Calculated properties

clean monoclinic HfO₂(001) slab, surface Hf atom (bonded to 5 O, and to F of the adsorbate; 0.9 Å below the adsorbate-free surface's top heavy atom) beside intact adsorbed WF6, surface concentration Γ = 0.95 nm⁻²
functional: HSE06 ΔSCF on r²SCAN+rVV10 geometries
remark: its lab check passed, but had no case like this; the surface is metastable, as it has a lower form; at best metastable, as a reacted form is lower; a bond of the surface opens; less sure for a transition metal in a compound
Hf 4f7/2 CLS relative to the substrate component: 0.15 eV